Calculated properties

| Formula | Space group | Method | Cell volume per atom [Å³/atom] |
|---|---|---|---|
| Tl$_{2}$CuNiCl$_{6}$ | I4/mmm, No. 139 | r2SCAN+U | 23.3 |
| Rb4CuZn3F12 | I4/mmm | DFT (r2SCAN) | 13.9 |
| RbCuTiS$_{3}$ | P2$_{1}$/m, No. 11 | DFT (r2SCAN) | 21.8 |
| Ti$_{4}$MoIr$_{3}$ | I4/mmm, No. 139 | DFT (r2SCAN) | 14.9 |
| Y$_{2}$Ru$_{2}$Al | C2/c, No. 15 | DFT (r2SCAN) | 20.2 |
| HfIrPd$_{2}$ | P4/mmm, No. 123 | DFT (r2SCAN) | 15.6 |
| PbBi$_{2}$O$_{4}$ | C2/m, No. 12 | r2SCAN+rVV10 | 17.8 |
| Rb$_{3}$CeAc$_{3}$O$_{8}$ | R$\bar{3}$m, No. 166 | DFT (r2SCAN) | 22.0 |
| Bi$_{8}$Ti$_{4}$O$_{21}$ | C2, No. 5 | DFT (r2SCAN) | 13.3 |
| Cu$_{3}$Co$_{3}$Te$_{2}$O$_{16}$ | P1, No. 1 | r2SCAN+U | 10.5 |
| C$_{13}$H$_{8}$Cu$_{2}$N$_{3}$O$_{4}$ | Cc, No. 9 | r2SCAN+rVV10 | 10.6 |
| Eu$_{2}$BN$_{2}$I | P2$_{1}$/m, No. 11 | DFT (r2SCAN) | 22.9 |